We ran HSE on ScInN2 (P3m1) and found that its volume is 14.8 Å³ per atom.